PET-OMAD-S (machine-learned potential) run on Cs₃K₂AgSb₂ (space group R-3m, #166), biaxially strained by -3% in the (0001) plane finished: E_strained − E_unstrained = 9.078 meV/atom, average in-plane stress (tensile positive) = -1.304 GPa
DFT (PBEsol) run on HgZn₄Se₂Te₃ (space group R3m, #160), ε_[11-20] = +2.4%, uniaxial finished: E_strained − E_unstrained = 2.510 meV/atom, axial stress under uniaxial loading (tensile positive) = 1.289 GPa
r2SCAN+D3(BJ) run on TiSnPtS₆ (space group P3m1, #156), [1-100]–[11-20] shear strain: +3.6% finished: E_strained − E_unstrained = 4.978 meV/atom, tangential stress = 2.168 GPa
DFT (r2SCAN) run on HgBe₃S₂Se₂ (space group Pmm2, #25), biaxially strained by +0.8% in the (001) plane finished: E_strained − E_unstrained = 0.847 meV/atom, average in-plane stress (tensile positive) = 0.915 GPa
DFT (PBEsol) run on InP, ε_[110] = +1.6%, uniaxial finished: E_strained − E_unstrained = 1.731 meV/atom, axial stress under uniaxial loading (tensile positive) = 1.360 GPa
DFT (r2SCAN) run on ordered Al₀.₅In₀.₅N (space group P-4m2, #115), ε_[100] = +1%, uniaxial finished: E_strained − E_unstrained = 0.931 meV/atom, axial stress under uniaxial loading (tensile positive) = 2.300 GPa
DFT (r2SCAN) run on ordered Ba₀.₈Sr₀.₂Te (space group R-3m, #166), ε_[0001] = +2.4%, uniaxial finished: E_strained − E_unstrained = 2.658 meV/atom, axial stress under uniaxial loading (tensile positive) = 0.851 GPa
PET-OMAD-S (machine-learned potential) run on TiMo2TaSi4 (space group Pmm2), +3% uniaxial strain along [010] finished: E_strained − E_unstrained = 9.300 meV/atom, axial stress under uniaxial loading (tensile positive) = 7.597 GPa
SOGGA11 run on GaAlNP (space group P3m1, #156), -2.25% [11-20] uniaxial strain, lateral dimensions fixed finished: E_strained − E_unstrained = 5.008 meV/atom, axial stress under uniaxial loading (tensile positive) = -4.654 GPa
SevenNet-l3i5 (machine-learned potential) run on AlN (space group F-43m, #216), biaxially strained by +1% in the (001) plane finished: E_strained − E_unstrained = 1.667 meV/atom, average in-plane stress (tensile positive) = 2.472 GPa
r2SCAN+SOC run on LuSc₃S₄F₄ (space group I4mm, #107), biaxially strained by +0.75% in the (110) plane finished: E_strained − E_unstrained = 0.952 meV/atom, average in-plane stress (tensile positive) = 1.415 GPa
DFT (PBEsol) run on Ca₅B₃O₉F (space group Cm, #8), +1.5% [010] uniaxial strain, lateral dimensions fixed finished: E_strained − E_unstrained = 1.349 meV/atom, axial stress under uniaxial loading (tensile positive) = 2.292 GPa